With DFT (r2SCAN), we obtain for Hg substituting for Ga in Ba2PtPdGa6 (R-3m) (1 in 18) a substitution energy E_sub of 0.39 eV.

With DFT (PBEsol), we obtain for a P-on-Mg substitution (PMg) in rock salt MgSe (Fm-3m, #225) (1 in 16) a substitution energy E_sub of 4.26 eV.

Calculations on a Si-on-Al substitution (SiAl) in Al2GaY (P4/mmm, #123) (1 in 16) with DFT (PBEsol) yield a substitution energy E_sub of 0.14 eV.

With rev-vdW-DF2, we obtain for a Ta-on-Zr substitution (TaZr) (site 1 of 2) in ordered ZrPtSe3.5Te0.5 (P3m1, #156) (1 in 6) a substitution energy E_sub of 2.14 eV.

With DFT (PBEsol), we obtain for a Ta-on-Gd substitution (TaGd) (site 1 of 3) in B-Gd2O3 (1 in 12) a substitution energy E_sub of 4.30 eV.

With DFT (r2SCAN), we obtain for Ga substituting for Zn in NaZnP (P63/mmc) (1 in 8) a substitution energy E_sub of 1.20 eV.

With PET-OMat-S (machine-learned potential), we obtain for an Ag-on-Pt substitution (AgPt) (next to 4 Co, 4 Mn, 2 Ni and 2 Pt) in Co2Mn3Ni5Pt2 (Pm, #6) (1 in 4) a substitution energy E_sub of 1.35 eV.

Calculations on Li substituting for Cu in chalcopyrite CuGaTe2 (I-42d) (1 in 8) with r²SCAN+D3(BJ)-ATM yield a substitution energy E_sub of -1.53 eV.

With DFT (r2SCAN), we obtain for a Ru-on-Fe substitution (RuFe) in FeZn4Zr (F-43m, #216) (1 in 4) a substitution energy E_sub of -2.06 eV.

With DFT (r2SCAN), we obtain for a Zn-on-Al substitution (ZnAl) (next to 3 As and 1 P) in ordered Ga0.625Al0.375P0.75As0.25 (Cm, #8) (1 in 6) a substitution energy E_sub of 1.34 eV.

With DFT (r2SCAN), we obtain for a Sb-on-Sc substitution (SbSc) in SScZr (P4/nmm, #129) (1 in 8) a substitution energy E_sub of 1.63 eV.

With PET-OMAD-S (machine-learned potential), we obtain for a Li-on-Zn substitution (LiZn) (site 3 of 5) in CdS3Se3Zn5 (Cm, #8) (1 in 15) a substitution energy E_sub of -0.18 eV.

Calculations on a Pt-on-Ni substitution (PtNi) in Ni4P4Ti5 (P-1, #2) (1 in 8) with DFT (r2SCAN) yield a substitution energy E_sub of 0.27 eV.

With PET-OMat-S (machine-learned potential), we obtain for a Sb-on-Cd substitution (SbCd) in As4Cd2Ge (Pnma, #62) (1 in 8) a substitution energy E_sub of 1.09 eV.

Calculations on an Au-on-Pd substitution (AuPd) (12-fold site) in Ge2Ni2Pd (P1, #1) (1 in 6) with DFT (r2SCAN) yield a substitution energy E_sub of 1.09 eV.

With PET-OMAD-S (machine-learned potential), we obtain for a Se-on-Te substitution (SeTe) (site 4 of 4) in ordered Hg0.25Zn0.75Te (P1, #1) (1 in 16) a substitution energy E_sub of -0.27 eV.

Calculations on a Sn-on-Ge substitution (SnGe) in wurtzite-stannite Cu2GeS4Zn (1 in 4) with hybrid DFT (HSE06) (remark: doubtful: it includes the strain energy of another functional's geometry) yield a substitution energy E_sub of 0.09 eV.

With DFT (LDA), we obtain for a C-on-N substitution (CN) (site 1 of 8) in ordered Sc0.25In0.25Al0.5N (P3m1, #156) (1 in 32) (remark: doubtful: it includes the strain energy of another functional's geometry) a substitution energy E_sub of 4.10 eV.

With DFT (r2SCAN), we obtain for Ni substituting for Ru in TaMoRu3Pt3 (P-6m2) (1 in 9) a substitution energy E_sub of 0.09 eV.

With r²SCAN+rVV10, we obtain for V substituting for Ta in Mn2Ta2O7 (C2/m) (1 in 6) (remark: not the ground state) a substitution energy E_sub of 1.28 eV.

With vdW-DF, we obtain for Sb substituting for Te (site 1 of 2) in Cd4HgS3Te2 (Cm) (1 in 6) (remark: doubtful: it includes the strain energy of another functional's geometry) a substitution energy E_sub of 1.43 eV.

With PET-OMAD-S (machine-learned potential), we obtain for a Pb-on-Au substitution (PbAu) in Au3Cu (Pm-3m, #221) (1 in 24) a substitution energy E_sub of 0.87 eV.

Calculations on an Ag-on-Zr substitution (AgZr) in S3Zr (P2_1/m, #11) (1 in 8) with HSE06+D3(BJ) yield a substitution energy E_sub of 8.21 eV.

Calculations on a Sb-on-Ge substitution (SbGe) in CaGe2P2 (R-3m, #166) (1 in 14) with MS-B86bl (remark: doubtful: it includes the strain energy of another functional's geometry) yield a substitution energy E_sub of 0.86 eV.

Calculations on Cd substituting for Ge in orthorhombic MgGeN2 (Pna21) (1 in 8) with TM (remark: doubtful: it includes the strain energy of another functional's geometry) yield a substitution energy E_sub of 5.52 eV.

With DFT (PBEsol), we obtain for As substituting for Te (site 2 of 2) in Cd4STe3 (Amm2) (1 in 12) a substitution energy E_sub of 1.37 eV.

Calculations on V substituting for Ti (site 2 of 2) in HfTi2SiO8 (Cmm2) (1 in 4) with DFT (r2SCAN) yield a substitution energy E_sub of 2.21 eV.

With SevenNet-0 (machine-learned potential), we obtain for a S-on-O substitution (SO) (4-fold site) in BiMg2O6P (Cmcm, #63) (1 in 24) a substitution energy E_sub of 3.45 eV.

With DFT (r2SCAN), we obtain for Mg substituting for Ti (site 1 of 3) in Ti4CoCu3 (P4mm) (1 in 16) a substitution energy E_sub of 0.61 eV.

Calculations on a Br-on-Te substitution (BrTe) (site 2 of 7) in ordered GeSb2Se0.5Te3.5 (Pm, #6) (1 in 14) with SCAN (remark: doubtful: it includes the strain energy of another functional's geometry) yield a substitution energy E_sub of -0.09 eV.

Calculations on Ta substituting for Sc in rock-salt ScSe (Fm-3m) (1 in 16) with r²SCAN+SOC (remark: doubtful: it includes the strain energy of another functional's geometry) yield a substitution energy E_sub of 3.62 eV.

Calculations on a Hf-on-Ti substitution (HfTi) in Al2NiRu2Ti (P4mm, #99) (1 in 4) with vdW-DF-cx (remark: doubtful: it includes the strain energy of another functional's geometry) yield a substitution energy E_sub of 0.31 eV.